compound; case; theory; length of the Cu–Cu bond that lengthens most under the load, at the highest stress [Å]; radius of the biggest void at the stress peak, to the nearest nucleus [Å]; largest shear offset between neighbouring atoms at the highest stress [Å]
Σ = 5 (310) symmetric tilt boundary about [001] in fcc copper decorated with substitutional tantalum; one Ta atom per 0.20 nm² of boundary, pulled along its normal at 0 K with the lateral lattice held, 40-site bicrystal 3.6 Å across at its narrowest with boundaries 12 Å apart, strain counted from the clean bicrystal's length; DFT-r2SCAN; 3.35; 2.2; 0.1